Simulation summary

Calculations on acid hydrolysis of the Si–O bond in the SiO$_{2}$ cluster model Si(OSiH$_{3}$)F$_{2}$-OSiH$_{3}$ by aqueous H$_{3}$O⁺ (1 M etchant, 3 more waters treated explicitly, associative channel) with DLPNO-CCSD(T)/CBS//B3LYP-D4 plus ωB97M-V/SMD solvation (remark: this method missed its lab check; probably too high, as the hydronium must stay beside the bond) yield a ΔG‡ at 25 °C (maximum rise in G from the reactants or any prior minimum) of 90.6 kJ mol⁻¹ and a log10 of the Eyring rate constant per bond (s⁻¹) at 25 °C and 1 M etchant of -3.1. Calculations on one Xe atom in hydrogenated amorphous silicon carbonitride (SiCN:H) with 21% H (modelled as Si46N32C26H28) (at one cell's bottleneck, in a ring of 10 Si, 5 C and 5 N atoms, centred 1.66 Å from the nearest atom of the undisturbed glass, closest contact Xe to H 2.37 Å) with r2SCAN+rVV10 (remark: the glass is a bond-switching model; counted from a lower form of the glass) yield a hopping distance for the barrier crossing of 5.2 Å, a maximum host-atom displacement between the endpoints of the migration step of 0.7 Å, a hopping barrier for that one jump from its shallower minimum, using coarser settings of 0.03 eV and an energy barrier for that single jump from its lower-energy side at coarser settings of 4.26 eV. Calculations on an In atom (bonded to 5 O; to 6 O without the defect; 2.49 Å from the defect) at an O vacancy holding one H (charge -1; as H on metal; the missing O was bonded to 1 In, 1 Ga and 2 Zn; nearest metals Ga at 1.7 Å, Zn at 2.1 Å, In at 2.5 Å, Zn at 2.9 Å and Zn at 3.5 Å) in amorphous 4:2:3 indium-gallium-zinc oxide with DFT (r2SCAN) (remark: such values missed their lab check, which had only other elements; a learned potential made the glass; it may ionize in a larger cell; metals trap two of the electrons, and in HSE06 such forms are almost never as stable as charge +1) yield a ¹¹⁵In NQCC (C_Q) of 257 MHz and an electric field gradient asymmetry parameter of 0.76. With DFT (PBEsol), we obtain for the band of the Mo-N stretch of NH bonded to Mo and Si (mixed with the Si-N stretch of NH bonded to Mo and Si; one mode per cell) at the reacting site after the step N-H* + MoO2Cl2 → N-MoO2Cl* + HCl on Si(100)-(2×1), with one NH2 and one H on each dimer, and every NH2 on the same side of the row (1.2 nm² cell) (remark: not checked against measurements; the product may have lower forms) an IR intensity per cell with the field normal to the surface of 74 km/mol. Calculations on a Ga atom (bonded to 5 O; 3.48 Å from the defect) at interstitial H (charge -1; as a hydroxyl; nearest metals Ga at 2.5 Å, Zn at 2.6 Å, Zn at 2.7 Å, In at 2.7 Å and Zn at 2.8 Å) in amorphous InGaZnO4 (cooled at 270 K/ps) with DFT (r2SCAN) (remark: such values missed their lab check; a learned potential made the glass; it may ionize in a larger cell; metals trap two of the electrons, and in HSE06 such forms are almost never as stable as charge +1; includes a lasting rearrangement of the glass; the sign means little, as η is near 1) yield a ⁷¹Ga quadrupole coupling C_Q (eQV_zz/h) of -12.3 MHz and an electric field gradient asymmetry parameter of 0.98. With TASK on r2SCAN geometries, we obtain for GaN:Si (P6_3mc, N_Si = 6.1×10²⁰ cm⁻³, substitutional on 1.39% of the N sublattice) (neutral dopants on a regular lattice, r2SCAN cell of the dopant-free crystal, SOC off) (remark: not checked against measurements; one dopant per cell can't show mixed charge states) a number of free carriers per dopant atom in the host bands of 0.00. With r2SCAN+rVV10, we obtain for polar orthorhombic HfO$_{2}$ with Ce substituting for 12.5% of the cations (ε$_{biax}$ = +2%, (111) film, one Hf$_{28}$Ce$_{4}$O$_{64}$ SQS, monodomain, axes: 1 long, 3 along P (P = 0 in fluorite)) (remark: not checked against measurements) an elastic stiffness C$_{44}$ of 84 GPa, an elastic stiffness C$_{55}$ of 66 GPa and an elastic stiffness C$_{66}$ of 105 GPa. Calculations on gaseous SiH3(NiPr2) (name: (diisopropylamino)silane (DIPAS)) with ωB97X-D3(BJ) yield a ZPE of 6.045 eV. Calculations on rutile (TiO$_{2}$) with HSE06 on r2SCAN+rVV10 geometries yield a theoretical bandgap of 3.40 eV. When it is measured, the band gap is 3.0 eV (rutile). Calculations on gaseous IrOF2 (name: difluorooxoiridium) with CCSD(T)//ωB97X-D3(BJ) (remark: not checked against measurements) yield a vertical ionization potential of 10.48 eV, an adiabatic ionisation energy of 10.38 eV, a vertical EA of 2.12 eV and an adiabatic electron affinity (AEA) of 2.94 eV. With r2SCAN+rVV10, we obtain for F adatom on free-standing phosphorene (remark: such values missed their lab check) a (1+/0) level relative to the valence band maximum of 0.18 eV, a (1+/0) level's depth below the conduction band minimum of 0.85 eV, a position of the +1/0 defect transition level relative to E$_{vac}$ of -5.01 eV, a (0/1-) level relative to the valence band maximum of 0.95 eV, a (0/1-) level's depth below the conduction band minimum of 0.08 eV and a position of the 0/-1 defect transition level relative to E$_{vac}$ of -4.25 eV. With B2GP-PLYP-D3(BJ)//ωB97X-D3(BJ), we obtain for gaseous RuF3(NH2) (name: amidotrifluororuthenium) (remark: not checked against measurements) a vertical detachment energy of the anion of 3.73 eV.